DFT results

- the reaction Rh(EtCp)* → Rh(cyclo[C(CHCH3)CHCHCHCH])* + H* on Rh(100): RPBE//rev-vdW-DF2 activation barrier from the adsorbed reactant 1.08 eV
- elementary step HCOOH* → HCOO* + H* on EtCp-covered Ru(10-15) (1.8 EtCp nm⁻²), lateral cell area: 1.69 nm²: optB88-vdW//rev-vdW-DF2 (remark: the same calculation in rev-vdW-DF2 missed its lab check on clean surfaces' barriers; an adsorbed state may be short-lived) activation barrier from the adsorbed reactant 0.42 eV
- SiH₃CH₃* → SiH₂CH₃* + H* on Co-precovered, Si-terminated CoSi₂(111) (5.4 Co/nm²), lateral cell area: 1.12 nm²: optB88-vdW//rev-vdW-DF2 (remark: the same calculation in rev-vdW-DF2 missed its lab check on clean surfaces' barriers; an adsorbed state may be short-lived; it may split as it lands; the saddle has no imaginary mode on a rigid slab) activation barrier from the adsorbed reactant 0.02 eV
- splitting of SiCl₂CH₃* into CH₃* and SiCl₂* on the Mo₅Si₃(110) surface with silicon as the outermost layer: optB88-vdW//rev-vdW-DF2 (remark: the same calculation in rev-vdW-DF2 missed its lab check) activation barrier from the adsorbed reactant 1.27 eV
- AlH₃Cl* → AlH₃* + Cl* step on a η2-CuAl(001) slab with Al/Cu termination, Miller indices referred to axes b < c < a: r²SCAN+rVV10//rev-vdW-DF2 (remark: the same calculation in rev-vdW-DF2 missed its lab check; an earlier saddle may be higher) activation barrier from the adsorbed reactant 0.44 eV
- reaction Cu(hfac)(cod)* → Cu(hfac)* + cod* on Al-terminated θ-CuAl2(001) precovered with 3.8 C2H5 per nm², 1.83 nm² cell, cod: 1,5-cyclooctadiene, hfac: hexafluoroacetylacetonate: optB88-vdW//rev-vdW-DF2 (remark: the same calculation in rev-vdW-DF2 missed its lab check on clean surfaces' barriers; the layer rearranges into a higher form than its reference, and a lower one may exist; an adsorbed state may be short-lived; it may split as it lands; the surface itself rearranges; further bonds break past the saddle) activation barrier from the adsorbed reactant 0.38 eV
- dissociation of adsorbed cyclo[CH(SiCl)CHCHCHCH] into adsorbed Cp and SiCl on the Si-terminated HfSi(210) surface (lattice parameters b < c < a): rev-vdW-DF2 (remark: this method missed its lab check; the saddle has no imaginary mode on a rigid slab) activation barrier from the adsorbed reactant 0.59 eV
- reaction TiCpCl* → TiCl* + (Cp)* on Si/Ti-terminated Ti5Si3(0001): optB88-vdW//rev-vdW-DF2 (remark: the same calculation in rev-vdW-DF2 missed its lab check; the program warned about an electronic state; the saddle has no imaginary mode on a rigid slab) activation barrier from the adsorbed reactant 0.78 eV